{"compound": "β-Si3N4", "space_group": "P63/m", "system": "B on Si's site", "method": "DD-RSH-CAM", "nearest-neighbour distance dNN of B (neighbour: N), charge +1 [angstrom]": 1.56, "B dopant offset from the lattice site at q = +1 [angstrom]": 0.07, "nearest-neighbour distance dNN of B (neighbour: N), charge 0 [angstrom]": 1.58, "B dopant offset from the lattice site at q = 0 [angstrom]": 0.12, "nearest-neighbour distance dNN of B (neighbour: N), charge -1 [angstrom]": 1.60, "B dopant offset from the lattice site at q = -1 [angstrom]": 0.02}
{"compound": "gallium nitride", "system": "point defect B_{Ga}", "method": "DFT (r2SCAN)", "nearest-neighbour distance dNN of B (neighbour: N), charge 0 [angstrom]": 1.65, "B dopant offset from the lattice site at q = 0 [angstrom]": 0.01}
{"compound": "aluminum nitride", "system": "point defect B_{Al}", "method": "DD-RSH-CAM", "nearest-neighbour distance dNN of B (neighbour: N), charge +2 [angstrom]": 1.49, "B dopant offset from the lattice site at q = +2 [angstrom]": 0.33, "nearest-neighbour distance dNN of B (neighbour: N), charge 0 [angstrom]": 1.66, "B dopant offset from the lattice site at q = 0 [angstrom]": 0.03}
{"compound": "YAl3N4", "space_group": "Cm", "system": "point defect B_{Y}, chemically ordered alloy", "method": "DD-RSH-CAM", "nearest-neighbour distance dNN of B (neighbour: N), charge +2 [angstrom]": 1.58, "B dopant offset from the lattice site at q = +2 [angstrom]": 0.34, "nearest-neighbour distance dNN of B (neighbour: N), charge +1 [angstrom]": 1.48, "B dopant offset from the lattice site at q = +1 [angstrom]": 0.62, "nearest-neighbour distance dNN of B (neighbour: N), charge 0 [angstrom]": 1.50, "B dopant offset from the lattice site at q = 0 [angstrom]": 0.57}
{"compound": "InAl7N8", "space_group": "Cm", "system": "point defect B_{N}, chemically ordered alloy, 2a site, 4 Al neighbors, mean bond length 1.94 Å", "method": "hybrid DFT (HSE06)", "nearest-neighbour distance dNN of B (neighbour: N), charge +4 [angstrom]": 1.49, "B dopant offset from the lattice site at q = +4 [angstrom]": 1.89, "nearest-neighbour distance dNN of B (neighbour: Al), charge +1 [angstrom]": 2.20, "B dopant offset from the lattice site at q = +1 [angstrom]": 0.06, "nearest-neighbour distance dNN of B (neighbour: Al), charge 0 [angstrom]": 2.11, "B dopant offset from the lattice site at q = 0 [angstrom]": 0.01}
{"compound": "ScAl7N8", "space_group": "Cm", "system": "point defect B_{Al}, atomically ordered alloy, substitution at the 4b Wyckoff site, 4 neighbouring N atoms, average site–N distance 1.89 Å", "method": "DD-RSH-CAM", "remark": "this charge state isn't settled", "nearest-neighbour distance dNN of B (neighbour: N), charge +2 [angstrom]": 1.57, "B dopant offset from the lattice site at q = +2 [angstrom]": 0.29, "nearest-neighbour distance dNN of B (neighbour: N), charge +1 [angstrom]": 1.50, "B dopant offset from the lattice site at q = +1 [angstrom]": 0.53, "nearest-neighbour distance dNN of B (neighbour: N), charge 0 [angstrom]": 1.62, "B dopant offset from the lattice site at q = 0 [angstrom]": 0.05}